First-principles data

Calculations on the Si vacancy on Si/W-terminated W5Si3-type W5Si3(101) (ideal cut) with RPBE (remark: not checked against measurements; its lowest form is W vacancy plus W on Si's site; uses lower magnetic states in which it wasn't relaxed; another, rearranged cut of this plane is lower; this ideal face wouldn't be stable in equilibrium) yield an effective energy of formation at 300 °C with respect to the bulk stoichiometric crystal of 1.80 eV.
Calculations on the Al adatom on Al/Ti-terminated L10 TiAl(110) (ideal cut) with DFT-PBEsol (remark: not checked against measurements) yield an effective energy of formation at 300 °C with respect to the bulk stoichiometric crystal of 1.07 eV.
Calculations on Al-Lu divacancy in Al3Lu (Pm-3m) with RPBE (remark: the same calculation in r2SCAN missed its lab check on diffusion in compounds) yield an effective formation energy at 300 °C and exact stoichiometry of 2.22 eV.
Calculations on V_Al-V_Sc divacancy in scandium trialuminide (Pm-3m, #221) with DFT-r2SCAN (remark: this method missed its lab check on diffusion in compounds) yield an effective formation energy at 300 °C and exact stoichiometry of 2.54 eV.
With DFT-PBEsol, we obtain for the Al vacancy on Al/Y-terminated C15 Al2Y(111) (ideal cut, lowest-energy termination) (remark: not checked against measurements; a lower form of the defect may exist; this ideal face wouldn't be stable in equilibrium) an effective energy of formation at 300 °C with respect to the bulk stoichiometric crystal of 1.28 eV.
With RPBE, we obtain for the Si adatom on NiSi(010) (MnP-type, Ni/Si-terminated) (ideal cut) (remark: not checked against measurements; its lowest form is Si on Ni's site plus Ni adatom; this ideal face wouldn't be stable in equilibrium) an effective energy of formation at 300 °C with respect to the bulk stoichiometric crystal of -0.13 eV.
Calculations on the Mo vacancy on Mo/Si-terminated A15 Mo3Si(211) (ideal cut, lowest-energy termination) with DFT-PBEsol (remark: not checked against measurements; this ideal face wouldn't be stable in equilibrium) yield an effective energy of formation at 300 °C with respect to the bulk stoichiometric crystal of 0.56 eV.
Calculations on adsorbed atomic Si on Rh/Si-terminated RhSi(100) (B20 structure) (ideal cut, lowest-energy termination) with DFT-r2SCAN (remark: not checked against measurements) yield an effective energy of formation at 300 °C with respect to the bulk stoichiometric crystal of 1.19 eV.
Calculations on the Ru adatom on the Al-terminated RuAl(210) surface (CsCl structure) (ideal cut, lowest-energy termination) with DFT-PBEsol (remark: not checked against measurements; its lowest form is Ru on Al's site plus Al adatom; uses lower magnetic states in which it wasn't relaxed) yield an effective energy of formation at 300 °C with respect to the bulk stoichiometric crystal of 1.19 eV.
Calculations on Si_Y-V_Y pair in yttrium monosilicide (Cmcm, #63) with DFT-r2SCAN (remark: this method missed its lab check on diffusion in compounds) yield an effective formation energy at 300 °C and exact stoichiometry of 4.55 eV.
Calculations on the Si vacancy on the Si-terminated C49-ZrSi2(130) surface (ideal cut, lowest-energy termination) with RPBE (remark: not checked against measurements; this ideal face wouldn't be stable in equilibrium) yield an effective energy of formation at 300 °C with respect to the bulk stoichiometric crystal of -0.13 eV.
Calculations on interstitial Ni (Ni_i) in Ni5Al3 (Cmmm, #65) (with the a axis shorter than b) with RPBE (remark: not checked against measurements) yield an effective formation energy at 300 °C and exact stoichiometry of 3.35 eV.
Calculations on the Al adatom on Al/Cu-terminated C2/m CuAl(20-1) (ideal cut, cell with β = 125°) with DFT-r2SCAN (remark: not checked against measurements; another, rearranged cut of this plane is lower; this ideal face wouldn't be stable in equilibrium) yield an effective energy of formation at 300 °C with respect to the bulk stoichiometric crystal of -0.29 eV.
With DFT-r2SCAN, we obtain for the Si atom adsorbed on the Si-terminated (110) surface of Pt2Si (space group I4/mmm) (ideal cut, lowest-energy termination) (remark: not checked against measurements) an effective energy of formation at 300 °C with respect to the bulk stoichiometric crystal of 1.72 eV.
Calculations on an Al vacancy (V_Al) in Re2Al (I4/mmm, #139) with DFT-PBEsol (remark: the same calculation in r2SCAN missed its lab check on diffusion in compounds) yield an effective formation energy at 300 °C and exact stoichiometry of 2.97 eV.
Calculations on the Si vacancy on Si-terminated R-3m CaSi2(0001) (ideal cut, lowest-energy termination) with RPBE (remark: not checked against measurements; this ideal face wouldn't be stable in equilibrium) yield an effective energy of formation at 300 °C with respect to the bulk stoichiometric crystal of 1.07 eV.
Calculations on the Cu adatom on Al/Cu-terminated θ-CuAl2(101) (top atoms shifted to the lowest form found in the cut's own cell) with RPBE (remark: not checked against measurements; its lowest form is Cu on Al's site plus Al adatom; this form of the face wouldn't be stable in equilibrium) yield an effective energy of formation at 300 °C with respect to the bulk stoichiometric crystal of 0.16 eV.
Calculations on Hf on Si's site paired with one Si vacancy in HfSi (Pnma) with DFT-r2SCAN (remark: this method missed its lab check on diffusion in compounds; uses lower magnetic states in which it wasn't relaxed) yield an effective formation energy at 300 °C and exact stoichiometry of 6.10 eV.
With RPBE, we obtain for an Al vacancy (Vac_Al) in vanadium trialuminide (I4/mmm, #139) (D022 structure) (remark: the same calculation in r2SCAN missed its lab check on diffusion in compounds) an effective formation energy at 300 °C and exact stoichiometry of 1.63 eV.
With RPBE, we obtain for Nb_Al-V_Al pair in niobium trialuminide (I4/mmm, #139) (D022 structure) (remark: the same calculation in r2SCAN missed its lab check on diffusion in compounds; uses lower magnetic states in which it wasn't relaxed) an effective formation energy at 300 °C and exact stoichiometry of 3.03 eV.
Calculations on Al vacancy in Al3Y (P63/mmc) with DFT-PBEsol (remark: the same calculation in r2SCAN missed its lab check on diffusion in compounds) yield an effective formation energy at 300 °C and exact stoichiometry of 1.60 eV.
With RPBE, we obtain for V_Al-V_W divacancy in Al5W (P6322, #182) (remark: the same calculation in r2SCAN missed its lab check on diffusion in compounds; uses lower magnetic states in which it wasn't relaxed) an effective formation energy at 300 °C and exact stoichiometry of 2.78 eV.
With RPBE, we obtain for V_Al-V_La divacancy in Al2La (Fd-3m, #227) (remark: the same calculation in r2SCAN missed its lab check on diffusion in compounds) an effective formation energy at 300 °C and exact stoichiometry of 2.29 eV.
Calculations on an Os vacancy (V_Os) in OsAl (Pm-3m, #221) with DFT-r2SCAN (remark: this method missed its lab check on diffusion in compounds; uses lower magnetic states in which it wasn't relaxed) yield an effective formation energy at 300 °C and exact stoichiometry of 1.49 eV.